Simulation summary

r2SCAN run on SrLaIr2Ge4 (Amm2, No. 38) finished: energy of formation = -0.77 eV/atom